First-principles data

Q: What does r2SCAN give for monoclinic Ba2CuGaS4 (#11)?
A: The bandgap pressure coefficient αP is -45.1 meV/GPa, the calculated ∂Eg/∂(ln V) is 2.46 eV, the calculated dE_g^dir/d ln V is 2.52 eV and the K is 54.4 GPa.

Task: estimate the r2SCAN+rVV10 result for rhombohedral C21H30CuF6Sb (#146).
Answer: bandgap pressure coefficient αP -92.0 meV/GPa, calculated ∂Eg/∂(ln V) 1.29 eV, calculated dE_g^dir/d ln V 1.24 eV and K 14.0 GPa

Task: estimate the r2SCAN+rVV10 result for orthorhombic BaSe2Zn (#62).
Answer: bandgap pressure coefficient αP -71.7 meV/GPa, calculated ∂Eg/∂(ln V) 2.96 eV, calculated dE_g^dir/d ln V 2.96 eV and K 41.3 GPa

Task: estimate the r2SCAN result for Ag2CrTi2S6 (C2/m).
Answer: bandgap pressure coefficient αP -97.3 meV/GPa, calculated ∂Eg/∂(ln V) 1.99 eV, calculated dE_g^dir/d ln V 2.17 eV, d ln M/d ln V 0.11 and K 20.4 GPa